First-principles data

According to r²SCAN+rVV10, the lanthanum tin antimonide La4SnSb2 (#122) has an antimony electric field gradient (V_zz) of 7.35 ×10²¹ V/m², a Sb-site field-gradient asymmetry parameter of 0.21, a Sb quadrupolar coupling magnitude of 96.5 MHz and a position of the highest-frequency peak in the antimony NQR spectrum of 28.7 MHz. According to r2SCAN, Rb2Tl2PdO6 (C2/m) has a rubidium electric field gradient (V_zz) of -10.4 ×10²¹ V/m², a Rb-site field-gradient asymmetry parameter of 0.13, a Rb quadrupolar coupling magnitude of 33.5 MHz, a position of the highest-frequency peak in the rubidium NQR spectrum of 16.8 MHz, a thallium electric field gradient (V_zz) of 21.0 ×10²¹ V/m² and a Tl-site field-gradient asymmetry parameter of 0.03. At the r2SCAN level, AgBiMo4O14 (I4) shows a silver electric field gradient (V_zz) of 7.27 ×10²¹ V/m², an Ag-site field-gradient asymmetry parameter of 0.00, a bismuth electric field gradient (V_zz) of 5.33 ×10²¹ V/m², a Bi-site field-gradient asymmetry parameter of 0.00, a Bi quadrupolar coupling magnitude of 54.4 MHz and a position of the highest-frequency peak in the bismuth NQR spectrum of 9.06 MHz. At the r2SCAN level, K2 S9 Sb2 Y2 (#32) shows a potassium electric field gradient (V_zz) of 0.37 ×10²¹ V/m², a K-site field-gradient asymmetry parameter of 1, a K quadrupolar coupling magnitude of 0.544 MHz, a position of the highest-frequency peak in the potassium NQR spectrum of 0.314 MHz, an yttrium electric field gradient (V_zz) of 2.24 ×10²¹ V/m² and an Y-site field-gradient asymmetry parameter of 0.64. According to r²SCAN+U, Ca2MnGaO5 (Pnma) has a calcium electric field gradient (V_zz) of 2.54 ×10²¹ V/m², a Ca-site field-gradient asymmetry parameter of 0.55, a Ca quadrupolar coupling magnitude of 2.51 MHz, a position of the highest-frequency peak in the calcium NQR spectrum of 0.520 MHz, a manganese electric field gradient (V_zz) of 1.39 ×10²¹ V/m² and a Mn-site field-gradient asymmetry parameter of 0.42. At the r2SCAN level, intermetallic Sc2PdCuGa4 (#38) shows a palladium electric field gradient (V_zz) of 4.36 ×10²¹ V/m², a Pd-site field-gradient asymmetry parameter of 0.51, a Pd quadrupolar coupling magnitude of 69.5 MHz, a position of the highest-frequency peak in the palladium NQR spectrum of 19.9 MHz, a copper electric field gradient (V_zz) of 1.89 ×10²¹ V/m² and a Cu-site field-gradient asymmetry parameter of 0.08. According to r2SCAN, MgInAlO4 (P4122) has a magnesium electric field gradient (V_zz) of 0.94 ×10²¹ V/m², a Mg-site field-gradient asymmetry parameter of 0.26, a Mg quadrupolar coupling magnitude of 4.54 MHz, a position of the highest-frequency peak in the magnesium NQR spectrum of 1.34 MHz, an indium electric field gradient (V_zz) of 2.85 ×10²¹ V/m² and an In-site field-gradient asymmetry parameter of 0.07. At the r2SCAN level, intermetallic HfNi4Ga (#216) shows a hafnium electric field gradient (V_zz) of 0.00 ×10²¹ V/m², a nickel electric field gradient (V_zz) of -5.33 ×10²¹ V/m², a Ni-site field-gradient asymmetry parameter of 0.00, a Ni quadrupolar coupling magnitude of 20.9 MHz, a position of the highest-frequency peak in the nickel NQR spectrum of 10.4 MHz and a gallium electric field gradient (V_zz) of 0.00 ×10²¹ V/m². According to r2SCAN, Ba4Ag2O (P21/m) has an oxygen electric field gradient (V_zz) of -0.50 ×10²¹ V/m², an O-site field-gradient asymmetry parameter of 0.87, an O quadrupolar coupling magnitude of 0.307 MHz and a position of the highest-frequency peak in the oxygen NQR spectrum of 0.083 MHz. According to r2SCAN, intermetallic Sr2MgIr4Sn3 (#115) has a strontium electric field gradient (V_zz) of 1.80 ×10²¹ V/m², a Sr-site field-gradient asymmetry parameter of 0.55, a Sr quadrupolar coupling magnitude of 13.3 MHz, a position of the highest-frequency peak in the strontium NQR spectrum of 2.16 MHz, a magnesium electric field gradient (V_zz) of 0.44 ×10²¹ V/m² and a Mg-site field-gradient asymmetry parameter of 0.00. According to r²SCAN+rVV10, C16H20N6O8Zn (#2) has a zinc electric field gradient (V_zz) of -4.12 ×10²¹ V/m², a Zn-site field-gradient asymmetry parameter of 0.49, a Zn quadrupolar coupling magnitude of 12.2 MHz and a position of the highest-frequency peak in the zinc NQR spectrum of 3.50 MHz. According to r2SCAN, NaBiF4 (P4/mmm) has a sodium electric field gradient (V_zz) of -0.065 ×10²¹ V/m², a Na-site field-gradient asymmetry parameter of 0.00, a Na quadrupolar coupling magnitude of 0.164 MHz, a position of the highest-frequency peak in the sodium NQR spectrum of 0.082 MHz, a bismuth electric field gradient (V_zz) of 6.65 ×10²¹ V/m² and a Bi-site field-gradient asymmetry parameter of 0.00. At the r²SCAN+U level, CuMg2WO6 (P1) shows a copper electric field gradient (V_zz) of -15.0 ×10²¹ V/m², a Cu-site field-gradient asymmetry parameter of 0.30, a Cu quadrupolar coupling magnitude of 79.8 MHz, a position of the highest-frequency peak in the copper NQR spectrum of 40.5 MHz, a tungsten electric field gradient (V_zz) of 20.0 ×10²¹ V/m² and a W-site field-gradient asymmetry parameter of 0.29. According to r2SCAN, F1 O7 Sb3 (#65) has a fluorine electric field gradient (V_zz) of 17.4 ×10²¹ V/m² and a F-site field-gradient asymmetry parameter of 0.01. According to r²SCAN+rVV10, the francium yttrium copper bromide Fr2YCuBr6 (#225) has a francium electric field gradient (V_zz) of 0.00 ×10²¹ V/m², an yttrium electric field gradient (V_zz) of 0.00 ×10²¹ V/m², a copper electric field gradient (V_zz) of 0.00 ×10²¹ V/m², a bromine electric field gradient (V_zz) of 15.4 ×10²¹ V/m², a Br-site field-gradient asymmetry parameter of 0.00 and a Br quadrupolar coupling magnitude of 115 MHz. According to r2SCAN, the scandium rhodium arsenide Sc2RhAs2 (#194) has a scandium electric field gradient (V_zz) of 0.87 ×10²¹ V/m², a Sc-site field-gradient asymmetry parameter of 0.00, a Sc quadrupolar coupling magnitude of 4.63 MHz, a position of the highest-frequency peak in the scandium NQR spectrum of 0.991 MHz, a rhodium electric field gradient (V_zz) of 10.3 ×10²¹ V/m² and a Rh-site field-gradient asymmetry parameter of 0.00. At the r2SCAN level, AgH2As3O9 (P-1) shows a silver electric field gradient (V_zz) of -5.85 ×10²¹ V/m² and an Ag-site field-gradient asymmetry parameter of 0.83. At the r2SCAN level, the lanthanum copper sulfide LaCu3S3 (#148) shows a lanthanum electric field gradient (V_zz) of -3.84 ×10²¹ V/m², a La-site field-gradient asymmetry parameter of 0.00, a La quadrupolar coupling magnitude of 19.1 MHz, a position of the highest-frequency peak in the lanthanum NQR spectrum of 4.10 MHz, a copper electric field gradient (V_zz) of 1.83 ×10²¹ V/m² and a Cu-site field-gradient asymmetry parameter of 0.12. According to r2SCAN, the europium beryllium phosphide EuBe2P2 (#164) has a europium electric field gradient (V_zz) of -5.74 ×10²¹ V/m², a Eu-site field-gradient asymmetry parameter of 0.00, a Eu quadrupolar coupling magnitude of 125 MHz, a position of the highest-frequency peak in the europium NQR spectrum of 37.6 MHz, a beryllium electric field gradient (V_zz) of 0.00 ×10²¹ V/m² and a phosphorus electric field gradient (V_zz) of -0.69 ×10²¹ V/m². According to r2SCAN, ScNiBC (P4/nmm) has a scandium electric field gradient (V_zz) of 1.18 ×10²¹ V/m², a Sc-site field-gradient asymmetry parameter of 0.00, a Sc quadrupolar coupling magnitude of 6.28 MHz, a position of the highest-frequency peak in the scandium NQR spectrum of 1.35 MHz, a nickel electric field gradient (V_zz) of 4.96 ×10²¹ V/m² and a Ni-site field-gradient asymmetry parameter of 0.00. According to r²SCAN+rVV10, the cesium manganese neptunium selenide Cs2MnNp2Se6 (#12) has a cesium electric field gradient (V_zz) of -12.5 ×10²¹ V/m², a Cs-site field-gradient asymmetry parameter of 0.00, a Cs quadrupolar coupling magnitude of 1.03 MHz, a position of the highest-frequency peak in the cesium NQR spectrum of 0.221 MHz, a manganese electric field gradient (V_zz) of 0.62 ×10²¹ V/m² and a Mn-site field-gradient asymmetry parameter of 0.32. At the r2SCAN level, Sr3MgOs2O9 (P-3m1) shows a magnesium electric field gradient (V_zz) of -0.036 ×10²¹ V/m², a Mg-site field-gradient asymmetry parameter of 0.00, a Mg quadrupolar coupling magnitude of 0.172 MHz and a position of the highest-frequency peak in the magnesium NQR spectrum of 0.052 MHz. According to r2SCAN, Ag1 Al2 Co1 Ir2 Ti2 (#115) has a titanium electric field gradient (V_zz) of -0.10 ×10²¹ V/m², a Ti-site field-gradient asymmetry parameter of 0.75, a Ti quadrupolar coupling magnitude of 0.621 MHz, a position of the highest-frequency peak in the titanium NQR spectrum of 0.125 MHz, a cobalt electric field gradient (V_zz) of 0.31 ×10²¹ V/m² and a Co-site field-gradient asymmetry parameter of 0.00. At the r2SCAN level, intermetallic Pd9InAl2 (#123) shows an indium electric field gradient (V_zz) of 1.57 ×10²¹ V/m², an In-site field-gradient asymmetry parameter of 0.00, an In quadrupolar coupling magnitude of 29.3 MHz, a position of the highest-frequency peak in the indium NQR spectrum of 4.88 MHz, an aluminum electric field gradient (V_zz) of -0.13 ×10²¹ V/m² and an Al-site field-gradient asymmetry parameter of 0.00.